Formula; Space group; Functional; Remark; Result
Mo2CrN; P6_3/mmc, hexagonal; HSE06; doubtful: it includes the strain energy of another functional's geometry; formation energy per atom 0.15 eV atom⁻¹
germanium carbide; P6_3/mmc, hexagonal; GW (G₀W₀@HSE06); -; calculated E_g^dir 1.192 eV